DFT results

Formula	Space group	Theory	Average volume per atom [Å3/atom]
aluminum titanium oxide AlTi2O4	Fd-3m, No. 227	r2SCAN+U	11
yttrium zirconium nitride Y3Zr4N8	C2/m, No. 12	r2SCAN meta-GGA	14
zinc tantalum nitride Zn2TaN3	Cmc21, No. 36	HSE06 hybrid DFT	13
DyP	Fm-3m	GGA-PBEsol	22
barium silver oxide BaAg2O2	I41/amd, No. 141	HSEsol	18
V6CN2	P-31m, No. 162	r2SCAN meta-GGA	10
barium copper arsenide BaCuAs	P63/mmc, No. 194	r2SCAN meta-GGA	25
strontium magnesium manganese antimonide Sr8MgMn15Sb16	Cm, No. 8	r2SCAN+rVV10	28